First-principles data

Crystal; Symmetry; System; Functional; Result
CuMoRh2; I4/mmm; -; SevenNet-l3i5 (machine-learned potential); cell volume per atom 14.1 Å^3/atom
BaNa2Se4Si; I-42m; (100) surface plane, 3.7 Å slab; r²SCAN; calculated minimum direct energy gap 2.239 eV